Simulation summary

LAK on r²SCAN geometries gives a Zn atom (bonded to 3 O; to 4 O without the defect; 2.95 Å from the defect) at an O vacancy holding two H (charge 0; as two H on metals; the missing O was bonded to 1 In and 3 Zn; nearest metals Zn at 1.9 Å, In at 2.0 Å, Zn at 2.1 Å, Zn at 2.9 Å and Zn at 3.1 Å) in low-density non-crystalline InGaZnO4 (mass density 4.75 g/cm³) (remark: such values missed their lab check; a learned potential made the glass) a C_Q (e²qQ/h) of ⁶⁷Zn of 46.8 MHz.